We ran r²SCAN on MnW4 (I4/m, #87) and found that its mean Mn spin magnetic moment including the spin polarization it induces is 2.34 μB.

When TlAgV2O6 (C2/c) is calculated with r²SCAN, the effective mass of electrons is 11.00 m_e.

We ran r²SCAN on HgPt4Eu (F-43m, #216) and found that its 5d-projected local density of states at the Fermi level per eV per europium atom is 0.16, its 4f-projected local density of states at the Fermi level per eV per europium atom is 3.19, its 5d-projected local density of states at the Fermi level per eV per platinum atom is 0.37 and its 5d-projected local density of states at the Fermi level per eV per mercury atom is 0.007.

When Zn3RhHf (P2_1/m, #11) is calculated with r²SCAN, the real part of the dielectric function at 633 nm is -0.79 and the imaginary part of the dielectric function at 633 nm is 25.

We ran r²SCAN+U on TlCu2F4 (C2/c) and found that its E above hull is 98 meV/atom, its crystal density is 6.53 g cm⁻³ and its formation energy with SOC is -1.660 eV atom⁻¹.

We ran r²SCAN on ullmannite-type PdSbSe and found that its Drude plasma energy ħΩ_p is 2.92 eV, its square root of the mean-square Fermi velocity is 3.89 ×10⁵ m/s and its ρλ is 25.8 ×10⁻¹⁶ Ω m².

When Cu4Pd7Ti (P-3m1, #164) is calculated with r²SCAN, the avg. Bader charge (Ti) is 1.60 e, the avg. Bader charge (Pd) is -0.34 e and the avg. Bader charge (Cu) is 0.20 e.

We ran r²SCAN on AuSbAs2 (R3m, #160) and found that its real part of the dielectric function at 633 nm is -41 and its imaginary part of the dielectric function at 633 nm is 20.

We ran r²SCAN+rVV10 on GdLiCs2I6 (Fm-3m, #225) and found that its E above hull is 1 meV/atom, its energy of cohesion is 3.28 eV atom⁻¹, its crystal density is 4.69 g cm⁻³ and its formation energy with SOC is -1.645 eV atom⁻¹.

When Rh2Nb2Ti3 (I4/mmm, #139) is calculated with r²SCAN, the 3d-projected local density of states at the Fermi level per eV per titanium atom is 0.71, the 4d-projected local density of states at the Fermi level per eV per niobium atom is 0.69 and the 4d-projected local density of states at the Fermi level per eV per rhodium atom is 0.43.

When manganic fluoride (C2/c, #15) is calculated with r²SCAN+U, the dE_g/dP is 128 meV/GPa, the calculated band gap volume deformation potential is -2.64 eV, the calculated slope of the minimum direct gap vs. ln(V/V0) is -2.35 eV, the volume dependence of the magnetic moment, ∂ln m/∂ln V is 0.02 and the bulk modulus B is 20.6 GPa.

We ran r²SCAN on Zn2Pd6Ni (P4_2/mnm, #136) and found that its Zn NQCC (absolute value) is 2.73 MHz and its highest pure quadrupole resonance frequency of zinc is 0.752 MHz.